First-principles data

At the r²SCAN+SOC level, substitutional antimony on the bismuth site in BaPd<sub>4</sub>BiP<sub>2</sub> (space group #123) (sublattice concentration 1/4) (remark: doubtful: it includes the strain energy of another functional's geometry) shows a substitution energy of -0.58 eV.
According to DFT (PBEsol), substitutional beryllium on the silicon site in silica (SiO<sub>2</sub>) (space group #182) (sublattice concentration 1/12) (remark: doubtful: the cell's symmetry or starting geometry may have kept it from a lower structure) has a substitution energy of 6.32 eV.
At the hybrid DFT (HSE06) level, Mo substituting for Ti (site 2 of 2) in Ti3GaO (space group Cmcm) (1 in 18) shows a substitution energy of 1.44 eV.
At the r²SCAN+SOC level, substitutional zinc on the silver site in CaAu<sub>10</sub>Ag<sub>2</sub> (space group #2) (sublattice concentration 1/4) (remark: doubtful: it includes the strain energy of another functional's geometry) shows a substitution energy of -0.66 eV.
According to DFT (PBEsol), Ti substituting for Mn in MnB (space group I41/amd) (1 in 16) has a substitution energy of -0.70 eV.
At the r²SCAN+D3(BJ)-ATM level, substitutional fluorine on the oxygen site (site 2 of 3) in Ba<sub>2</sub>Ir<sub>3</sub>O<sub>8</sub> (space group #12) (sublattice concentration 1/16) shows a substitution energy of -0.78 eV.
According to DFT (r2SCAN), substitutional calcium on the niobium site (5-fold site) in gamma-Nb<sub>4</sub>N<sub>3</sub> (sublattice concentration 1/20) has a substitution energy of 0.22 eV.
According to DFT (PBEsol), substitutional zinc on the gallium site in chalcopyrite AGSe (sublattice concentration 1/10) has a substitution energy of 0.56 eV.
According to DFT-LDA, substitutional gold on the tin site in D019 Ti<sub>3</sub>Sn (sublattice concentration 1/6) (remark: doubtful: it includes the strain energy of another functional's geometry) has a substitution energy of 0.38 eV.
According to hybrid DFT (HSE06), substitutional nitrogen on the oxygen site in Ba<sub>2</sub>PtInO<sub>6</sub> (space group #225) (sublattice concentration 1/24) (remark: doubtful: it includes the strain energy of another functional's geometry) has a substitution energy of 4.01 eV.
According to PET-OMat-S (machine-learned potential), substitutional selenium on the arsenic site in BaMgAsH (space group #156) (sublattice concentration 1/9) has a substitution energy of -0.62 eV.
At the DFT (PBEsol) level, Cd substituting for Zn in FeIr2Zn (space group P4/mmm) (1 in 8) shows a substitution energy of 0.93 eV.
At the optPBE-vdW level, substitutional tantalum on the titanium site (next to 1 Ti, 12 V and 3 Zr) in ordered Zr<sub>0.25</sub>Ti<sub>0.75</sub>V<sub>2</sub> (space group #156) (sublattice concentration 1/9) (remark: doubtful: it includes the strain energy of another functional's geometry) shows a substitution energy of -0.39 eV.
According to r²SCAN+rVV10, substitutional mercury on the gallium site in ordered In<sub>0.25</sub>Ga<sub>0.5</sub>Al<sub>0.25</sub>P (space group #111) (sublattice concentration 1/8) (remark: doubtful: it includes the strain energy of another functional's geometry) has a substitution energy of 2.05 eV.
At the PET-MAD-S 1.6 (machine-learned potential) level, substitutional antimony on the phosphorus site (site 3 of 3) in ordered Ga<sub>0.6</sub>Al<sub>0.4</sub>P (space group #5) (sublattice concentration 1/15) shows a substitution energy of 1.16 eV.
According to r²SCAN+SOC, substitutional hafnium on the scandium site in ScAg<sub>3</sub>Zn<sub>2</sub> (space group #194) (sublattice concentration 1/6) (remark: doubtful: it includes the strain energy of another functional's geometry) has a substitution energy of 0.92 eV.
At the DFT (PBEsol) level, substitutional indium on the germanium site (next to 1 Ge, 4 Si, 1 V and 4 W) in VW<sub>2</sub>Ge<sub>3</sub>Si<sub>3</sub> (space group #107) (sublattice concentration 1/12) shows a substitution energy of 1.59 eV.
According to r²SCAN+SOC, substitutional zirconium on the titanium site in Ti<sub>2</sub>Te (space group #139) (sublattice concentration 1/18) (remark: doubtful: it includes the strain energy of another functional's geometry) has a substitution energy of 0.10 eV.
According to DFT (PBEsol), Si substituting for Al in Ti3ZnAl (space group C2/c) (1 in 6) has a substitution energy of -0.55 eV.
According to PET-OMat-S (machine-learned potential), substitutional indium on the zinc site (next to 4 Se) in ordered Hg<sub>0.25</sub>Zn<sub>0.75</sub>Se<sub>0.5</sub>Te<sub>0.5</sub> (space group #156) (sublattice concentration 1/12) has a substitution energy of 0.56 eV.
At the hybrid DFT (HSE06) level, substitutional lead on the tellurium site (site 3 of 3) in α-arsenic tritelluride (sublattice concentration 1/18) (remark: doubtful: it includes the strain energy of another functional's geometry) shows a substitution energy of 0.47 eV.
At the DFT (PBEsol) level, Ti substituting for Sn in A15 Mo3Sn (space group Pm-3n) (1 in 8) shows a substitution energy of -0.38 eV.
According to rev-vdW-DF2, substitutional antimony on the germanium site in ordered Mg<sub>2</sub>IrGe<sub>0.5</sub>Si<sub>0.5</sub> (space group #187) (sublattice concentration 1/4) (remark: doubtful: it includes the strain energy of another functional's geometry) has a substitution energy of 0.87 eV.
According to TM, Ir substituting for Pt in B20 PtAl (space group P213) (1 in 16) (remark: doubtful: it includes the strain energy of another functional's geometry) has a substitution energy of 0.65 eV.
According to r²SCAN+D3(BJ)-ATM+SOC, substitutional tin on the bismuth site in Au<sub>7</sub>Bi (space group #225) (sublattice concentration 1/4) (remark: doubtful) has a substitution energy of -1.03 eV.
At the DFT (r2SCAN) level, substitutional lead on the tin site (site 1 of 3) in Zn<sub>3</sub>Al<sub>2</sub>Sn<sub>3</sub>N<sub>8</sub> (space group #6) (sublattice concentration 1/6) shows a substitution energy of 1.84 eV.
According to DFT (PBEsol), substitutional indium on the silver site in AgCu<sub>8</sub> (space group #139) (sublattice concentration 1/5) has a substitution energy of -0.13 eV.
According to DFT (PBEsol), substitutional antimony on the tellurium site (site 1 of 3) in MgHg<sub>2</sub>Te<sub>3</sub> (space group #9) (sublattice concentration 1/18) has a substitution energy of 1.27 eV.
According to DFT (r2SCAN), substitutional copper on the cobalt site (14-fold site) in Hf<sub>2</sub>ZrCo<sub>3</sub> (space group #123) (sublattice concentration 1/12) has a substitution energy of 0.68 eV.
At the DFT (r2SCAN) level, substitutional lithium on the tantalum site in D022 tantalum trialuminide (space group #139) (sublattice concentration 1/9) shows a substitution energy of 1.47 eV.
According to DFT (PBEsol), substitutional antimony on the silicon site (site 2 of 2) in ordered Ba<sub>0.5</sub>Sr<sub>0.5</sub>MgSi (space group #99) (sublattice concentration 1/16) has a substitution energy of -0.98 eV.
According to DFT (PBEsol), substitutional aluminum on the indium site in chalcopyrite silver indium sulfide (sublattice concentration 1/8) has a substitution energy of -1.24 eV.